Calculated properties

1. Sc2W3Ge4 (scandium tungsten germanide) (P21/c, monoclinic): r²SCAN number of 3d electrons per scandium atom in filled states 2.0, centre of gravity of the occupied Sc 3d states with respect to the Fermi energy -2.59 eV, number of 5d electrons per tungsten atom in filled states 5.2, centre of gravity of the occupied W 5d states with respect to the Fermi energy -2.94 eV, number of 4s electrons per germanium atom in filled states 1.3, centre of gravity of the occupied Ge 4s states with respect to the Fermi energy -10.02 eV